formula, case, functional, remark, energy relative to 0.875 perovskite CaTiO3 + 0.125 perovskite LaScO3 [meV per formula unit]
"(La, Sc) co-substituted perovskite CaTiO3 (1 La on Ca sites and 1 Sc on Ti sites per 8 formula units)", disorder modeled by one quasirandom supercell at zero stress, HSE06 on r2SCAN+rVV10 geometries, not checked against measurements; the perovskite cell's tilts and polarity may come from its cation order, 21.1